compound & symmetry & functional & shear modulus (Hill average) [GPa] & Young's modulus (Hill average) [GPa] & elastic constant C11 [GPa] & elastic constant C12 [GPa] & elastic constant C13 [GPa] & elastic constant C33 [GPa] \\
\hline
Ag2La3Ni & #123 & MACE-MPA-0 (machine-learned potential) & 10.22 & 28.68 & 68.13 & 35.64 & 41.38 & 69.10 \\